{"compound": "(101) surface of α-cristobalite SiO₂ with 4.9 Q³ silanols/nm²", "system": "band of the Si-O stretch of OH bonded to Si (mixed with the motion of the slab's own bonds; the higher in wavenumber of 2 such; one mode per cell) at the reacting site before the step O-MoCl4* + H2O → O-MoCl3(OH)* + HCl (earlier: MoCl5 binds at O-H and loses Cl as HCl), cell area 1.6 nm²", "method": "rev-vdW-DF2", "remark": "not checked against measurements", "infrared intensity (per cell, field normal to the surface) [km/mol]": 7.9}
{"compound": "otherwise H-covered Si(110)", "system": "band of the Si-H stretch of SiH bonded to two Cl and Ge (one mode per cell) at the reacting site after the step SiHCl3(g) → SiHCl2* + Cl* (at two bonded surface atoms (bare Ge and bare Ge)), 1.3 nm² cell", "method": "DFT (PBEsol)", "remark": "not checked against measurements; the product may have lower forms", "infrared intensity (per cell, field normal to the surface) [km/mol]": 0.0}